Ru2 Ti1 V1 in No. 123 by AM05 (remark: doubtful: it includes the strain energy of another functional's geometry) → mixing enthalpy with respect to Pm-3m VRu and Pm-3m TiRu 7.771 meV per atom